When Y6Au5Sn (Cmmm) is calculated with HSE, the near-Fermi-level density of states (DOS, window half-width ≈ 0.4 eV) is 0.486 states/eV per atom.
We ran PET-OMat-S (machine-learned potential) on Zr2VCo2Cu (C2/m) and found that its shear modulus (VRH average) is 65.01 GPa, its Young's modulus E in the Hill approximation is 170.1 GPa, its maximum phonon frequency at Γ (simulation cell) is 300.0 cm-1, its energy of mixing ΔE_mix (reference states: Zr2VCo3 and Zr2VCu3, both in space group R-3m) is 8.178 meV atom⁻¹, its Hill-averaged Poisson ratio is 0.308 and its longitudinal sound speed in the polycrystalline material is 5.482 km s⁻¹.
When NiCu5(10-10) (P-3m1) (4.3 Å thick) is calculated with HSE, the calculated bandgap is 0.0 eV.
We ran HSE on Ta2WN3(11-20) (P-6m2) (8.7 Å thick) and found that its work function φ is 4.8 eV.
When a neutral Ra vacancy (V_Ra) in RaSr2S3 (P-3m1) (24-atom simulation cell, with respect to the elemental phases) is calculated with r2SCAN+D3(BJ), the defect formation enthalpy ΔH_f is 7.6 eV.
We ran SCAN+rVV10 on a neutral Al vacancy (V_Al) (site 1 of 2) in AlB2P3 (P3m1) (36-atom simulation cell, with respect to the elemental phases) (remark: doubtful: it includes the strain energy of another functional's geometry) and found that its defect formation enthalpy ΔH_f is 1.6 eV.
We ran HSE on CrIr2Pd (R-3m) and found that its calculated bandgap is 0.0 eV.
We ran GGA-PBEsol on a neutral Zn-on-Si antisite (Zn_Si) in Cu2ZnSiSe3Te (Cm) (32-atom simulation cell, with respect to the elemental phases) and found that its defect formation enthalpy ΔH_f is 0.0 eV.
When InBiO2(10-10) (P63/mmc) (11.6 Å thick) is calculated with HISS (remark: doubtful), the near-Fermi-level density of states (DOS, window half-width ≈ 0.2 eV) is 0.123 states/eV per atom.
We ran N12 on an As atom occupying a Mo lattice site (As_Mo) in MoP2 (Cmc21) (25% As substitution) and found that its near-Fermi-level density of states (DOS, window half-width ≈ 0.4 eV) is 0.287 states/eV per atom.
When Rb2K2ZnP2 (R3m) is calculated with PET-MAD-S 1.6 (machine-learned potential), the mean atomic volume is 36 Å³ per atom.
When Co4Pd(11-20) (R-3m) (8.9 Å thick) is calculated with GGA-PBEsol, the net magnetization is 1.4 μB/atom.